ferroelectric LiNbO3 (space group R3c) by DFT-PBEsol -> relative total energy (P4mm phase taken as zero) -76.06 meV atom⁻¹